Within r²SCAN, a Nb dopant on a vanadium site (14-fold site) in WV8 (No. 139) (1 in 24) is found to have a N(E) within ~0.4 eV of EF of 1.407 states/eV per atom.
Within GGA-PBEsol, Mo substituting for W in WV2O6 (P42/mnm) (1 in 4) is found to have a N(E) within ~0.4 eV of EF of 0.568 states/eV per atom, a spin polarization near the Fermi level of 37.89 %, a total spin moment per cell of 11.98 μ_B and a maximum site-projected spin moment of 1.205 μ_B.